Computed values

crystal  space group  functional  result
Yb2IrIn8  P4/mmm, No. 123  DFT (r2SCAN)  interband ε2 (3 eV) 9.7; interband ε2 (5 eV) 6.1
Sc3CuGe3  C2/m, No. 12  DFT (r2SCAN)  interband ε2 (0.5 eV) 62; interband ε2 (0.75 eV) 50; interband ε2 (1 eV) 26; interband ε2 (1.25 eV) 17; interband ε2 (1.5 eV) 14; interband ε2 (2 eV) 18
LaIrAs  P63/mmc, No. 194  DFT (r2SCAN)  interband ε2 (3 eV) 12; interband ε2 (5 eV) 8.5
L12 Zr3Al  -  DFT (r2SCAN)  interband ε2 (3 eV) 15; interband ε2 (5 eV) 5.7
La6CoNiAg2  R-3  DFT (r2SCAN)  interband ε2 (3 eV) 11; interband ε2 (5 eV) 5.5
Sc8Ge3PTe4  R-3m, No. 166  DFT (r2SCAN)  interband ε2 (3 eV) 12; interband ε2 (5 eV) 8.4
Co5SiB2  I4/mcm  DFT (r2SCAN)  interband ε2 (0.5 eV) 50; interband ε2 (0.75 eV) 46; interband ε2 (1 eV) 41; interband ε2 (1.25 eV) 26; interband ε2 (1.5 eV) 23; interband ε2 (2 eV) 21
Zr2PdCu3In2  P-4m2, No. 115  DFT (r2SCAN)  interband ε2 (0.5 eV) 34; interband ε2 (0.75 eV) 24; interband ε2 (1 eV) 21; interband ε2 (1.25 eV) 21; interband ε2 (1.5 eV) 20; interband ε2 (2 eV) 14
La2RhSe  Cmcm, No. 63  r2SCAN+rVV10  interband ε2 (3 eV) 11; interband ε2 (5 eV) 9.8
Y2RuIr3P4  P-4m2, No. 115  DFT (r2SCAN)  interband ε2 (0.5 eV) 28; interband ε2 (0.75 eV) 22; interband ε2 (1 eV) 19; interband ε2 (1.25 eV) 16; interband ε2 (1.5 eV) 16; interband ε2 (2 eV) 15
Y2Co2Al  Immm, No. 71  DFT (r2SCAN)  interband ε2 (3 eV) 12; interband ε2 (5 eV) 6.1
YPt2Si  Pnma, No. 62  DFT (r2SCAN)  interband ε2 (0.5 eV) 34; interband ε2 (0.75 eV) 27; interband ε2 (1 eV) 21; interband ε2 (1.25 eV) 23; interband ε2 (1.5 eV) 21; interband ε2 (2 eV) 20
FeCoAl2  Pmma  DFT (r2SCAN)  interband ε2 (0.5 eV) 44; interband ε2 (0.75 eV) 27; interband ε2 (1 eV) 24; interband ε2 (1.25 eV) 26; interband ε2 (1.5 eV) 19; interband ε2 (2 eV) 18
La6Mg2N  Fm-3m  DFT (r2SCAN)  interband ε2 (3 eV) 6.6; interband ε2 (5 eV) 2.9
ZrIrGe2  Immm, No. 71  DFT (r2SCAN)  interband ε2 (0.5 eV) 34; interband ε2 (0.75 eV) 29; interband ε2 (1 eV) 18; interband ε2 (1.25 eV) 19; interband ε2 (1.5 eV) 20; interband ε2 (2 eV) 20
Sr2RhPdAl6  R-3m, No. 166  DFT (r2SCAN)  interband ε2 (3 eV) 14; interband ε2 (5 eV) 5.2
C24H24F6PS16  P-1, No. 2  r2SCAN+rVV10  interband ε2 (0.5 eV) 0.15; interband ε2 (0.75 eV) 0.25; interband ε2 (1 eV) 1.8; interband ε2 (1.25 eV) 1.4; interband ε2 (1.5 eV) 0.11; interband ε2 (2 eV) 0.17
Pt5GeSi  P4/mmm, No. 123  DFT (r2SCAN)  interband ε2 (0.5 eV) 10; interband ε2 (0.75 eV) 12; interband ε2 (1 eV) 18; interband ε2 (1.25 eV) 35; interband ε2 (1.5 eV) 51; interband ε2 (2 eV) 45
LaCu  Pm-3m, No. 221  DFT (r2SCAN)  interband ε2 (0.5 eV) 25; interband ε2 (0.75 eV) 23; interband ε2 (1 eV) 19; interband ε2 (1.25 eV) 15; interband ε2 (1.5 eV) 15; interband ε2 (2 eV) 14
Ta4GaC3  P63/mmc  DFT (r2SCAN)  interband ε2 (0.5 eV) 41; interband ε2 (0.75 eV) 17; interband ε2 (1 eV) 18; interband ε2 (1.25 eV) 20; interband ε2 (1.5 eV) 27; interband ε2 (2 eV) 31
YRh2Si  Cmcm, No. 63  DFT (r2SCAN)  interband ε2 (0.5 eV) 45; interband ε2 (0.75 eV) 34; interband ε2 (1 eV) 28; interband ε2 (1.25 eV) 29; interband ε2 (1.5 eV) 31; interband ε2 (2 eV) 24
Mo5SiP2  Immm, No. 71  DFT (r2SCAN)  interband ε2 (3 eV) 24; interband ε2 (5 eV) 12
Sr4Pd3Sn  Pmm2, No. 25  DFT (r2SCAN)  interband ε2 (3 eV) 8.5; interband ε2 (5 eV) 3.5
La2Rh4ZnSn3  P-4m2, No. 115  DFT (r2SCAN)  interband ε2 (0.5 eV) 67; interband ε2 (0.75 eV) 47; interband ε2 (1 eV) 32; interband ε2 (1.25 eV) 23; interband ε2 (1.5 eV) 17; interband ε2 (2 eV) 18